Simulation summary

When Cs2PdSb2 (I4/m) is calculated with DFT-r2SCAN, the atomic volume is 46.1 Å³ per atom.
We ran DFT-PBE on CoWOF6 (Imm2) and found that its atomic volume is 14.7 Å³ per atom.
We ran DFT-PBE on BaMgAu (Pnma) and found that its bulk modulus K is 26 GPa.
When Na5Mn3P4 (P-42m) is calculated with DFT-r2SCAN, the formation energy from the elements is -0.57 eV/atom.